Computed values

| Crystal | Space group | Case | Method | Remark | Result |
|---|---|---|---|---|---|
| SiGe:V (F-43m, [V] = 1.5×10²¹ cm⁻³, 6.25% of the Si sublattice) | - | ordered alloy, neutral dopants in a periodic supercell, undoped r2SCAN lattice parameters, without SOC | r²SCAN | not checked against measurements | magnetic moment per impurity atom 2.45 μB; magnetisation projected onto the V atom 2.18 μB; magnetic moment on the nearest neighbors of V -0.11 μB |
| the reaction RuCp2* → Ru(Cp)* + (Cp)* on Al-terminated RuAl(100) precovered with 14.9 Al per nm² | - | 1.61 nm² cell | harmonic transition-state theory on optB88-vdW//rev-vdW-DF2 | the same calculation in rev-vdW-DF2 missed its lab check on clean surfaces' barriers; the layer is metastable; DFT didn't follow the whole path; may be too fast, as any rise to the separated fragments isn't counted | log10 of the forward rate constant in s⁻¹ at 200 °C 11.9; log10 of the forward rate constant in s⁻¹ at 300 °C 12.1; log10 of the forward rate constant in s⁻¹ at 400 °C 12.2; log10 of the reaction probability per incident gas molecule at 300 °C 0.0 |
| the reaction Ti(CH3)Cl3* + SiI3* → Ti(CH3)Cl2* + SiClI3* on Si-terminated C49-TiSi2(021) (axes a < c < b) | - | - | harmonic transition-state theory on r2SCAN+rVV10//rev-vdW-DF2 | the same calculation in rev-vdW-DF2 missed its lab check on barriers; the surface itself rearranges; DFT didn't follow the whole path | log10 of the backward rate constant in site⁻¹ s⁻¹ at 300 °C and unit coverages 10.1 |
| Nb_5 on the (101) face of α-cristobalite SiO₂, single silanol number 4.9 OH/nm² | - | best structure from the search, no reaction with the substrate | rev-vdW-DF2 | the same calculation in r2SCAN+rVV10 missed its lab check; may include a change of the surface itself; rests on an intact structure that is metastable against reacting with the surface; the program warned about an electronic state | cluster binding energy per atom with respect to atoms in vacuum (> 0 if bound) 4.61 eV |
| 1 ML H(fcc)/Ru(0001) | - | O atom (in a molecule with no bond to the surface; bonded to C and Hf; O-C 1.39 Å, O-Hf 1.90 Å) of intact adsorbed Hf(OMe)4, coverage 0.99 × 10¹⁴ cm⁻² | r2SCAN on r2SCAN+rVV10 geometries | - | ground-state q_Bader(O) -1.23 e |
| wurtzite AlN | - | vanadium-for-Al substitution, most stable configuration of each charge state | HSE06 | not checked against measurements | formation energy change ΔE_form at the VBM for defect charge +2 and a -1.5% hydrostatic change in cell volume 22 meV; formation energy change ΔE_form at the VBM for defect charge +2 and a +1.5% hydrostatic change in cell volume -21 meV; change in defect formation energy at -2% biaxial strain in the (001) plane for charge state +2, with the Fermi level at the VBM -275 meV; change in defect formation energy at +2% biaxial strain in the (001) plane for charge state +2, with the Fermi level at the VBM 264 meV; formation energy relative to the unstrained crystal at -1% strain under [100] uniaxial stress, charge +2, Fermi energy at the valence band edge -58 meV; formation energy relative to the unstrained crystal at +1% strain under [100] uniaxial stress, charge +2, Fermi energy at the valence band edge 52 meV |
| otherwise unpassivated AlAs(110) surface | - | reaction In(CH3)2* → InCH3* + CH3* (decomposition of an adsorbed fragment; the group's CH3 moves to a surface Al atom that is three or more bonds from its site, and its In atom bonds to a surface As atom that is two bonds from its site) at two bonded surface atoms (Al-CH3 and As-In(CH3)2), 1.36 nm² surface cell | rev-vdW-DF2//r2SCAN+rVV10 | r2SCAN+rVV10 missed its lab check on barriers | activation energy E_a 0.18 eV; activation energy of the reverse reaction 0.16 eV |
| amorphous In-Ga-Zn oxide (In:Ga:Zn = 3:1:2) | - | In atom (with a share of the trapped electrons; neighbours O at 2.12, 2.22 and 2.26 Å; nearest metal Zn at 3.05 Å; 1.47 Å from the defect) at an O vacancy with one H 2.8 Å away (charge -1; as H on metal; the missing O was bonded to 2 In, 1 Ga and 1 Zn; the metals nearest to the vacant site are In at 1.5 Å, In at 2.1 Å, Zn at 2.2 Å, Ga at 2.2 Å and Ga at 3.4 Å) | r²SCAN | not checked against measurements; a learned potential made the glass; metals trap two of the electrons, and in HSE06 such forms are almost never as stable as charge +1; without the cell's charged background, about 0.2 eV higher per unit of positive charge; with the core hole its sign may differ | In 1s binding energy shift in the initial-state approximation, relative to the In mean in the pristine film 0.47 eV; ΔE_B(In 1s, initial state) with respect to the same site in the defect-free cell 0.03 eV |
| Ta2AlC | P63/mmc | Bi on Al's site | RPBE on r2SCAN geometries | not checked against measurements; may not be converged with the cell's size | heat of solution of bismuth (references: bulk Bi and bulk Al) 2.13 eV |
| reactant complex of the gas-phase abstraction Cu(acac)2 + Cl → Cu(CH3C(O)CHC(CH2)O)(acac) + HCl | - | triplet; acac: acetylacetonate | PBE0-D3(BJ)//ωB97X-D3(BJ) | not checked against measurements | enthalpy relative to the separated reactants at 298 K -93.9 kJ/mol |
| hexagonal La₂O₃ | - | complex formed by a Hf-for-La substitution and a La vacancy, most stable configuration of each charge state | HSE06 | not checked against measurements | minimum principal component of the elastic dipole tensor for q = 0 (positive = expansive) 2.5 eV; second-largest principal component of the elastic dipole tensor for charge state 0 (positive if the defect expands the lattice) 6.5 eV; largest principal value of the elastic dipole tensor in charge state 0 (positive for lattice expansion) 8.9 eV |
| [Co(CH₂N₅)(H₂O)₅]²⁺ + CH₂N₅⁻ = [Co(CH₂N₅)(CH₃N₅)(OH)(H₂O)₃]⁺ + H₂O (aqueous) | - | ligand, in any protonation state: 5-aminotetrazolate | PBE0-D3(BJ)/SMD//B3LYP-D4 with no outer waters | the same calculation in ωB97M-V/SMD missed its lab check; the method's mean absolute error on like measurements is 10.0 log units; a ligand is largely a radical, so the oxidation state is only formal | log stability constant (log₁₀ K) at 25 °C 4.8 |
| amorphous indium gallium oxide with an atomic In:Ga ratio of 2:1 | - | O atom (neighbours Ga at 1.89 Å (which has 6 O), In at 2.23 Å (6 O), In at 2.26 Å (6 O), In at 2.28 Å (4 O); 3.51 Å from the defect) at an O vacancy (charge 0; the missing O was bonded to 2 In and 2 Ga; nearest metals In at 1.7 Å, Ga at 1.7 Å, In at 2.1 Å, Ga at 2.9 Å and Ga at 3.6 Å) | HSE06 ΔSCF on r2SCAN geometries | not checked against measurements; a learned potential made the glass; includes a lasting rearrangement of the glass | oxygen 1s core-level binding energy minus its mean value in the film without defects -0.49 eV |
| interstitial O near the interface of SiO2 on Si(111) | - | 0.5 Å into the Si from interface 2, bonded to 2 Si at charge 0, bonded to 2 Si at charge -2 | HSE06 | one site in one model; one charge is only metastable; its depth differs with its charge; this method missed its lab check | (0/-2) charge transition level above the Si VBM 2.62 eV; E_CBM(Si) − ε(0/-2) -1.49 eV; (0/-2) charge transition level above the VBM of amorphous SiO₂ 6.27 eV; (0/-2) charge transition level below the CBM of amorphous SiO₂ 1.21 eV |
| Pt(CH₂CCH₂)_ads → Pt_ads + CH₂CCH₂_ads on platinum (111) | - | - | RPBE//rev-vdW-DF2 | this method puts whole depositions too far uphill | surface reaction energy ΔE, each adsorbate in its own cell 0.38 eV |
| amorphous indium zinc oxide with an atomic In:Zn ratio of 1:5 | - | metal with a share of the trapped electrons at an O vacancy (charge 0) | r²SCAN | such values missed their lab check, which had only other elements; a learned potential made the glass; some sites may ionize in a larger cell; some sites include a lasting rearrangement of the glass | mean magnitude of the ¹¹⁵In quadrupolar coupling constant C_Q over 11 sites where that atom is In 207 MHz; lower end of the range of ¹¹⁵In C_Q magnitudes at 11 indium sites 84 MHz; ¹¹⁵In nuclear quadrupole coupling constant C_Q (absolute value, maximum over 11 indium sites) 345 MHz; ¹¹⁵In C_Q magnitude std. dev. (1σ, 11 In sites) 98 MHz; ¹¹⁵In NMR quadrupolar coupling magnitude abs(C_Q), averaged over the 5 sites with 3 In–O bonds each 284 MHz; ¹¹⁵In NMR quadrupolar coupling magnitude abs(C_Q), averaged over the 5 sites with 4 In–O bonds each 147 MHz |
| GaSb (gallium antimonide) | F4̄3m | germanium on the antimony sublattice at the Ga-core 90° Shockley partial dislocation, Burgers vector 1/6⟨112⟩, line along ⟨110⟩, glide plane (111), core structure: glide set, with the double-period reconstruction, one defect per 17.3 Å of line | r²SCAN | - | nearest-neighbor distance of Ge in bulk, q = -1 2.46 angstrom; Löwdin atomic charge on Ge in the bulk (q = -1) -0.10 e |
| amorphous 1:3:2 indium-gallium-zinc oxide | - | H on metal at an O vacancy holding one H (charge -1; with two electrons trapped on metals) | LAK on r2SCAN geometries | such values missed their lab check, which had only other elements; a learned potential made the glass; some sites may ionize in a larger cell; some sites aren't minima in HSE06; some sites include a lasting rearrangement of the glass; most sites are probably less stable than at charge +1 | ²H NQCC magnitude abs(C_Q), averaged over the 3 sites where it is bonded to 1 In and 1 Ga 0.064 MHz; ²H NQCC magnitude abs(C_Q), averaged over the 3 sites where it is bonded to 1 In and 1 Zn 0.050 MHz |
| vapor-phase protonolysis of Ta(N(CH₃)₂)5 with HCOOH, yielding Ta(N(CH₃)₂)4(HCOO) + HN(CH₃)₂ | - | - | ωB97M-V//ωB97X-D3(BJ) | this method missed its lab check on transition metals' reaction enthalpies | enthalpy change of the reaction at 298 K -100.4 kJ/mol; Gibbs free energy of reaction at 100 °C and 1 bar -104.0 kJ/mol; Gibbs free energy of reaction at 200 °C and 1 bar -104.8 kJ/mol; Gibbs free energy of reaction at 300 °C and 1 bar -105.6 kJ/mol; Gibbs free energy of reaction at 400 °C and 1 bar -106.4 kJ/mol |
| chlorine-containing Σ = 5 (001) twist boundary in face-centred cubic Ir | - | substitutional (Ir replaced), solute loading 1.35 atoms per nm² | PBEsol + Landauer transport | the same calculation in r2SCAN missed its lab check on pure metals' clean boundaries; may not be converged | added area-specific resistance vs. the undoped boundary 0.057 fΩ m²; specific resistance (resistance × area) 0.658 fΩ m²; mean electron reflectance 57.3 %; Landauer conductance per unit area 0.8711 ×10¹⁵ S/m² |
| reaction cyclo[CH(Si)CHCHCHCH]* → (Cp)* + Si* on Mo/Si-terminated tetragonal MoSi2(110) | - | - | r2SCAN+rVV10//rev-vdW-DF2 | the same calculation in rev-vdW-DF2 missed its lab check | E_a from the adsorbed reactant 0.47 eV |
| amorphous 5:1:3 indium-gallium-zinc oxide | - | O atom (bonded to 2 In and 2 Zn at 1.93 to 2.30 Å), defect-free, melt-quenched sample 6 | LAK on r2SCAN geometries | such values missed their lab check; a learned potential made the glass | ¹⁷O quadrupolar coupling constant C_Q 2.53 MHz |
| amorphous 10:1:1 indium-gallium-zinc oxide | - | O atom (bonded to 3 In and 1 Zn; 3.04 Å from the defect) at an O vacancy holding two H (charge 0; as two H on metals; the missing O was bonded to 3 In and 1 Ga; nearest metals Ga at 1.8 Å, In at 2.3 Å, In at 2.4 Å, In at 2.5 Å and In at 3.6 Å) | LAK on r2SCAN geometries | such values missed their lab check; a learned potential made the glass; includes a lasting rearrangement of the glass | ¹⁷O quadrupolar coupling constant C_Q 3.18 MHz |
| HfO₂ (hafnium oxide) | Pca2₁ | complex formed by a La-for-Hf substitution and a H interstitial, most stable configuration of each charge state | HSE06 | not checked against measurements | relaxation volume ΔV_rel of the 0 charge state 15.0 Å3; dE_f/dε for biaxial strain in the (001) plane, tension positive, q = 0 -292 meV/%; strain coefficient of the formation energy for uniaxial stress along [100], tension positive, charge state q = 0 -89 meV/% |